First-principles data

crystal	space group	system	method	remark	density of states within about 0.2 eV of the Fermi level [states/eV per atom]
RuRh2NiAl4	P4mm	(110) surface, 4.2 Å film	r²SCAN+rVV10	-	0.623
TaMo3	P4/nmm	(101) surface, 9.2 Å film	r²SCAN+SOC	-	0.763
La2Sr(10-10) surface	P-3m1	9.8 Å film	HSE12s	doubtful	1.238
NTiZr2(11-20) surface	P6_3/mmc	4.8 Å film	r²SCAN+D3(BJ)-ATM+SOC	-	1.193